compound & space group & method & result \\
\hline
La2Ru2Cu & Immm & r2SCAN & mean Bader charge on lanthanum atoms 1.23 e; mean Bader charge on ruthenium atoms -1.03 e; mean Bader charge on copper atoms -0.39 e \\
YSF & P63/mmc & r2SCAN & mean Bader charge on yttrium atoms 2.20 e; mean Bader charge on sulfur atoms -1.38 e; mean Bader charge on fluorine atoms -0.82 e \\